| compound | system | method | remark | ground-state q_Bader(Si) [e] | Bader charge of Si with the core hole (hole charge included) [e] | CLS_max − CLS_min for Si 2p3/2 over like atoms (initial state) [eV] |
|---|---|---|---|---|---|---|
| bare Si(100) slab with p(2×2) dimer buckling | surface Si atom (bonded to 3 Si, and to N of the adsorbate; 0.3 Å below the adsorbate-free surface's top heavy atom; one of 2 alike) beside intact adsorbed SiH2(NEt2)2, adsorption density 0.42 nm⁻² | r2SCAN on r2SCAN+rVV10 geometries | partly dissociated, with a bond stretched by over 18%; at best metastable, as a reacted form is lower | 0.52 | -0.45 | 0.05 |